DFT results

We ran DFT (PBEsol) on TiNi4Al5 (P4/mmm) (+1% biaxial strain in the (001) plane) and found that its cell volume per atom is 13 A^3/atom. We ran HSE06 hybrid DFT on Ru8Si (#139) and found that its electronic density of states near the Fermi level (within about 0.2 eV) is 0.620 states/eV per atom. We ran v2-sregTM on ScAl3BN5 (#8) and found that its theoretical minimum direct energy gap is 2.616 eV. When SnTiSe4 (P-42c) (on the lattice of SnGeSe4) is calculated with vdW-DF2, the R(589 nm) is 36.96 %, the 589 nm refractive index is 3.641, the extinction coefficient κ (λ = 589 nm) is 1.251, the 193 nm refractive index is 1.430 and the extinction coefficient κ (λ = 193 nm) is 1.434. When Cu2CdSiS2Se2 (C2) is calculated with mTASK, the theoretical minimum direct energy gap is 1.837 eV. We ran r2SCAN meta-GGA on K5AgO2Se (#123) (under uniaxial strain of -1% in the [001] direction) and found that its ΔE vs. the undeformed cell is 0.489 meV/atom and its axial stress under uniaxial loading (tensile positive) is -0.578 GPa. We ran CAM-B3LYP on BeHgZn2Te4 (#160) and found that its theoretical minimum direct energy gap is 4.335 eV. We ran PET-OMat-S (machine-learned potential) on ZrSn5N8 (#166) and found that its ΔHf is -0.1 eV/atom. When KOH (#160) is calculated with BLYP (remark: doubtful: the cell is unstable against strain in DFT), the elastic constant C11 is 23.85 GPa, the elastic constant C12 is 27.73 GPa, the elastic constant C13 is 8.83 GPa, the elastic constant C33 is 18.47 GPa and the elastic constant C44 is 11.68 GPa. When Cd2MgS2Se (Imm2) is calculated with r2SCAN meta-GGA, the cell volume per atom is 26 A^3/atom. We ran HLE16 on AlPSnS (P3m1) and found that its mean clamped-ion dielectric constant is 6.184 and its static refractive index n(0) averaged over directions is 2.487. When C8H10N2 (P21/c) (at 2 GPa) is calculated with r2SCAN meta-GGA, the theoretical band gap is 6.2 eV. When a two-dimensional (2D) nanosheet of Sb2S3 (uniaxially strained by -1.6% along a shortest lattice vector) is calculated with r2SCAN meta-GGA, the ΔE vs. the undeformed cell is 1.665 meV/atom and the 2D uniaxial stress σ (positive in tension) is -0.743 N/m. We ran PET-OMat-S (machine-learned potential) on Zr3Nb4N7 (#166) (P = 6 GPa) and found that its cell volume per atom is 11 A^3/atom. We ran optPBE-vdW on TiAg6Al5 (Cmmm) and found that its electronic density of states near the Fermi level (within about 0.4 eV) is 0.459 states/eV per atom. When Cs2MgGe (#63) is calculated with PBEsol+D3(BJ) (remark: doubtful: it includes the strain energy of another functional's geometry), the ΔHf is -0.1 eV/atom.